First-principles data

According to r2SCAN+rVV10, an Al_{Hf} center in CdI2-type HfS2 has a distance from the Al atom to its nearest neighbour, S (charge -1) of 2.45 Å and a displacement of the Al atom from the lattice site (charge -1) of 0.01 Å.
At the DD-RSH-CAM level, an Al_{Ge} center in ordered GeSe0.75S0.25 [P-1] (chemically ordered alloy, 2i lattice site, coordination shell of 1 S and 2 Se with mean radius 2.53 Å) shows a distance from the Al atom to its nearest neighbour, S (charge +1) of 2.27 Å, a displacement of the Al atom from the lattice site (charge +1) of 0.73 Å, a distance from the Al atom to its nearest neighbour, S (charge 0) of 2.33 Å, a displacement of the Al atom from the lattice site (charge 0) of 0.23 Å, a distance from the Al atom to its nearest neighbour, S (charge -1) of 2.38 Å and a displacement of the Al atom from the lattice site (charge -1) of 0.11 Å.
According to DD-RSH-CAM, an Al_{i} center in 2H-MoS2 [P63/mmc] has a distance from the Al atom to its nearest neighbour, S (charge +3) of 2.39 Å and a distance from the Al atom to its nearest neighbour, S (charge +1) of 2.43 Å.